Computed values

An O atom (bonded to 3 In; 3.37 Å from the defect) at an O vacancy (charge 0; the missing O was bonded to 3 In; nearest metals In at 1.5 Å, In at 1.9 Å, In at 2.7 Å, In at 2.8 Å and Zn at 2.9 Å) in In-Zn-O in the amorphous phase (In:Zn at. ratio 5:1) was studied in LAK on r2SCAN geometries (remark: such values missed their lab check; a learned potential made the glass), where its ¹⁷O quadrupole coupling constant (C_Q) equals 4.45 MHz.

Decohesion at a (100) layer of tantalum atoms substituting for molybdenum in Mo [No. 229] (tantalum sheet concentration 2.52/nm², equivalent to 1 in every 4 primitive planar cells, neutral supercell, split at an interlayer distance of 1.58 Å) was studied in r²SCAN (remark: this method missed its lab check; may be of another magnetic state; r2SCAN probably overstates the clean faces' magnetism), where its segregation energy per Ta atom from the bulk to the relaxed fracture surface (negative for an embrittler) equals 0.30 eV and its relative change in relaxed work of separation with respect to the pure crystal equals 1.8 %.

P-doped GaN (P63mc, 1.39% of N sites substituted, 6.1×10²⁰ cm⁻³) (regularly spaced neutral dopants, constrained to the pristine r2SCAN cell, no SO coupling) was studied in r²SCAN (remark: not checked against measurements), where its no. of free carriers per dopant (host conduction or valence band) equals 0.00.

Within HISS, a normal Si-O bond at the orthorhombic Hf0.5Zr0.5O2(100)/amorphous SiO2 interface (0.6 Å into the amorphous SiO2 from interface 1, total charge 0, reaction: Si-O + HCl → Si-Cl + H-O) (remark: one path at one site in one model; not checked against measurements) is found to have a forward reaction barrier of 3.12 eV, an energy of the transition state relative to the final state of 2.17 eV and a ΔE = E_final − E_initial of 0.95 eV.